Calculated properties

compound, symmetry, method, ⟨ωph⟩ (r2SCAN+U) [cm^-1], phonon zero-point energy EZP from r2SCAN with a Hubbard U correction [meV per atom], highest lattice vibrational frequency from r2SCAN with a Hubbard U correction [cm^-1], harmonic volumetric heat capacity at 298 K (r2SCAN+U) [MJ/(m³·K)]
Ni₄O₁₂P₃, "I-42d, #122", "r2SCAN+U, harmonic", 467, 86.9, 1051, 2.716